Computed values

- scheelite-type sodium bismuth double tungstate [I-4]: r²SCAN with spin-orbit coupling valence-band-edge spin splitting calculated with r²SCAN 55 meV, r2SCAN spin splitting at the conduction band minimum 237 meV, valley splitting energy at the top of the valence band with the r2SCAN meta-GGA 55 meV
- TlPd2Se3 [P-3m1]: r²SCAN+rVV10 calculated density 8.04 g/cc, decomposition energy (negative if stable) -49 meV/atom, cohesive energy 3.67 eV per atom, density of states at the Fermi level 0.04 per eV per atom
- CuHg8Cd3Te12 [P1]: r²SCAN+rVV10 G 13 GPa, Young modulus 35 GPa
- Li5GaGe2O8 [Pc], (110) surface: r2SCAN surface energy per unit area 1.10 J/m^2
- Cu5Au7 (1 0 6) [P4/mmm]: r2SCAN work function Φ 4.99 eV
- Tl2CdGeTe4 [I-42m]: r²SCAN+rVV10 E_f -0.33 eV per atom
- Fe5Ni6Ge [P4/mmm]: r2SCAN atomic volume 11.3 Å3/atom
- MnPtZn2 (1 0 0) [Pmmn]: r2SCAN work function Φ 4.70 eV